DFT results

amorphous In-Ga oxide (In:Ga = 2:1), Ga atom (neighbours O at 1.84, 1.88, 1.88 and 1.91 Å; nearest metal In at 3.17 Å), defect-free, quenched sample 6 by DFT-r2SCAN (remark: not checked against measurements; a learned potential made the glass) => initial-state Ga 1s core-level shift (CLS) from the mean Ga binding energy in the defect-free film 0.03 eV
amorphous Ga-Zn-O with Ga:Zn = 1:2, Ga atom (bonded to 4 O; 3.98 Å from the defect) at an O vacancy (charge +2; the missing O was bonded to 4 Zn; nearest metals Zn at 1.9 Å, Zn at 2.1 Å, Zn at 2.4 Å, Zn at 3.0 Å and Zn at 3.3 Å) by DFT-r2SCAN (remark: not checked against measurements; a learned potential made the glass; without the cell's charged background, about 0.2 eV higher per unit of positive charge; with the core hole its sign may differ) => initial-state Ga 1s core-level shift (CLS) from the mean Ga binding energy in the defect-free film -0.02 eV, defect-induced initial-state shift in the Ga 1s binding energy of the same atom -0.10 eV
amorphous Ga-Zn-O with Ga:Zn = 1:1, Ga atom (neighbours O at 1.82, 1.84, 1.85 and 1.86 Å; nearest metal Ga at 2.80 Å; 2.42 Å from the defect) at interstitial H (charge +1; as a hydroxyl; nearest metals Ga at 2.4 Å, Zn at 2.6 Å, Ga at 2.7 Å, Zn at 2.9 Å and Ga at 3.1 Å) by DFT-r2SCAN (remark: not checked against measurements; a learned potential made the glass; without the cell's charged background, about 0.2 eV higher per unit of positive charge; with the core hole its sign may differ) => initial-state Ga 1s core-level shift (CLS) from the mean Ga binding energy in the defect-free film -0.01 eV, defect-induced initial-state shift in the Ga 1s binding energy of the same atom 0.35 eV
amorphous In-Ga-O with In:Ga = 1:2, Ga atom (bonded to 5 O; 3.77 Å from the defect) at an O vacancy holding one H (charge -1; as H on metal; the missing O was bonded to 3 In and 1 Ga; nearest metals Ga at 1.8 Å, In at 2.2 Å, In at 2.4 Å, In at 2.7 Å and Ga at 2.8 Å) by DFT-r2SCAN (remark: not checked against measurements; a learned potential made the glass; metals trap two of the electrons, and in HSE06 such forms are almost never as stable as charge +1; includes a lasting rearrangement of the glass; without the cell's charged background, about 0.2 eV higher per unit of positive charge; with the core hole its sign may differ) => initial-state Ga 1s core-level shift (CLS) from the mean Ga binding energy in the defect-free film 0.16 eV, defect-induced initial-state shift in the Ga 1s binding energy of the same atom 0.05 eV
amorphous In-Ga-Zn oxide (In:Ga:Zn = 2:3:1), Ga atom (neighbours O at 1.85, 1.87 and 1.88 Å; H at 1.55 Å; nearest metal Ga at 2.95 Å; 1.55 Å from the defect) at an O vacancy holding two H (charge 0; as two H on metals; the missing O was bonded to 1 In, 2 Ga and 1 Zn; nearest metals Ga at 2.0 Å, Ga at 2.2 Å, In at 2.3 Å, Zn at 2.8 Å and Ga at 3.4 Å) by DFT-r2SCAN (remark: not checked against measurements; a learned potential made the glass; with the core hole its sign may differ) => initial-state Ga 1s core-level shift (CLS) from the mean Ga binding energy in the defect-free film -0.07 eV, defect-induced initial-state shift in the Ga 1s binding energy of the same atom 0.01 eV
amorphous In-Ga oxide (In:Ga = 1:5), Ga atom (neighbours O at 1.80, 1.84, 1.90 and 2.11 Å; nearest metal Ga at 2.96 Å; 1.79 Å from the defect) at an O vacancy (charge +2; the missing O was bonded to 3 Ga; nearest metals Ga at 1.8 Å, Ga at 1.9 Å, Ga at 3.3 Å, Ga at 3.5 Å and Ga at 3.6 Å) by DFT-r2SCAN (remark: not checked against measurements; a learned potential made the glass; includes a lasting rearrangement of the glass; without the cell's charged background, about 0.2 eV higher per unit of positive charge; with the core hole its sign may differ) => initial-state Ga 1s core-level shift (CLS) from the mean Ga binding energy in the defect-free film 0.88 eV, defect-induced initial-state shift in the Ga 1s binding energy of the same atom 0.85 eV
non-crystalline Ga$_2$O$_3$, Ga atom (neighbours O at 1.85, 1.87 and 1.87 Å; H at 1.60 Å; nearest metal Ga at 3.08 Å; 1.6 Å from the defect) at an O vacancy holding two H (charge 0; as two H on metals; the missing O was bonded to 3 Ga; nearest metals Ga at 1.7 Å, Ga at 2.1 Å, Ga at 2.9 Å, Ga at 3.2 Å and Ga at 3.5 Å) by DFT-r2SCAN (remark: not checked against measurements; a learned potential made the glass; with the core hole its sign may differ) => initial-state Ga 1s core-level shift (CLS) from the mean Ga binding energy in the defect-free film 0.60 eV, defect-induced initial-state shift in the Ga 1s binding energy of the same atom 0.34 eV
amorphous indium gallium zinc oxide with an atomic ratio of In:Ga:Zn = 1:1:2, Ga atom (bonded to 4 O; 3.98 Å from the defect) at interstitial H (charge +1; as a hydroxyl; nearest metals Zn at 2.4 Å, Zn at 2.6 Å, Zn at 2.8 Å, Ga at 2.9 Å and In at 3.0 Å) by DFT-r2SCAN (remark: not checked against measurements; a learned potential made the glass; includes a lasting rearrangement of the glass; without the cell's charged background, about 0.2 eV higher per unit of positive charge; with the core hole its sign may differ) => initial-state Ga 1s core-level shift (CLS) from the mean Ga binding energy in the defect-free film -0.27 eV, defect-induced initial-state shift in the Ga 1s binding energy of the same atom -0.21 eV
amorphous indium gallium zinc oxide with an atomic ratio of In:Ga:Zn = 10:1:1, Ga atom (bonded to 5 O; 1.35 Å from the defect) at an O vacancy (charge +2; the missing O was bonded to 2 In and 1 Ga; nearest metals Ga at 1.3 Å, In at 2.4 Å, In at 2.5 Å, Zn at 2.9 Å and In at 3.3 Å) by DFT-r2SCAN (remark: not checked against measurements; a learned potential made the glass; includes a lasting rearrangement of the glass; without the cell's charged background, about 0.2 eV higher per unit of positive charge; with the core hole its sign may differ) => initial-state Ga 1s core-level shift (CLS) from the mean Ga binding energy in the defect-free film -0.31 eV, defect-induced initial-state shift in the Ga 1s binding energy of the same atom -0.10 eV
amorphous In-Ga-Zn oxide (In:Ga:Zn = 1:4:1), Ga atom (bonded to 4 O; 2.58 Å from the defect) at an O vacancy holding two H (charge 0; as two H on metals; the missing O was bonded to 2 Ga and 1 Zn; nearest metals Ga at 1.8 Å, Ga at 2.4 Å, Zn at 2.6 Å, Ga at 3.0 Å and Ga at 3.6 Å) by DFT-r2SCAN (remark: not checked against measurements; a learned potential made the glass; includes a lasting rearrangement of the glass; with the core hole its sign may differ) => initial-state Ga 1s core-level shift (CLS) from the mean Ga binding energy in the defect-free film 0.18 eV, defect-induced initial-state shift in the Ga 1s binding energy of the same atom 0.20 eV
amorphous Ga-Zn oxide (Ga:Zn = 2:1), Ga atom (bonded to 4 O; 3.33 Å from the defect) at interstitial H (charge -1; as H on metal; nearest metals Ga at 1.6 Å, Zn at 2.5 Å, Zn at 3.0 Å, Zn at 3.1 Å and Zn at 3.2 Å) by DFT-r2SCAN (remark: not checked against measurements; a learned potential made the glass; usually not the lowest form at this charge; without the cell's charged background, about 0.2 eV higher per unit of positive charge; with the core hole its sign may differ) => initial-state Ga 1s core-level shift (CLS) from the mean Ga binding energy in the defect-free film 0.33 eV, defect-induced initial-state shift in the Ga 1s binding energy of the same atom 0.21 eV
amorphous indium gallium zinc oxide with an atomic ratio of In:Ga:Zn = 3:2:1, Ga atom (bonded to 5 O; 2.92 Å from the defect) at interstitial H (charge -1; as H on metal; nearest metals In at 1.8 Å, In at 1.9 Å, Ga at 2.9 Å, Ga at 3.0 Å and Ga at 3.1 Å) by DFT-r2SCAN (remark: not checked against measurements; a learned potential made the glass; usually not the lowest form at this charge; includes a lasting rearrangement of the glass; without the cell's charged background, about 0.2 eV higher per unit of positive charge; with the core hole its sign may differ) => initial-state Ga 1s core-level shift (CLS) from the mean Ga binding energy in the defect-free film 0.08 eV, defect-induced initial-state shift in the Ga 1s binding energy of the same atom 0.04 eV
amorphous indium gallium zinc oxide with an atomic ratio of In:Ga:Zn = 5:1:3, Ga atom (neighbours O at 1.80, 1.85, 1.87 and 1.89 Å; nearest metal Ga at 3.25 Å; 2.45 Å from the defect) at interstitial H (charge +1; as a hydroxyl; nearest metals In at 2.5 Å, Ga at 2.5 Å, Zn at 2.9 Å, In at 2.9 Å and In at 3.1 Å) by DFT-r2SCAN (remark: not checked against measurements; a learned potential made the glass; includes a lasting rearrangement of the glass; without the cell's charged background, about 0.2 eV higher per unit of positive charge; with the core hole its sign may differ) => initial-state Ga 1s core-level shift (CLS) from the mean Ga binding energy in the defect-free film 0.28 eV, defect-induced initial-state shift in the Ga 1s binding energy of the same atom 0.17 eV
amorphous InGaZnO4 (cooled at 3 K/ps), Ga atom (bonded to 4 O; 3.39 Å from the defect) at an O vacancy with one H 3.7 Å away (charge -1; as H on metal; the missing O was bonded to 1 In, 1 Ga and 2 Zn; the metals nearest to the vacant site are Ga at 1.2 Å, Ga at 1.7 Å, Ga at 2.8 Å, Zn at 3.0 Å and In at 3.3 Å) by DFT-r2SCAN (remark: not checked against measurements; a learned potential made the glass; it may ionize in a larger cell; metals trap two of the electrons, and in HSE06 such forms are almost never as stable as charge +1; without the cell's charged background, about 0.2 eV higher per unit of positive charge; with the core hole its sign may differ) => initial-state Ga 1s core-level shift (CLS) from the mean Ga binding energy in the defect-free film -0.26 eV, defect-induced initial-state shift in the Ga 1s binding energy of the same atom 0.07 eV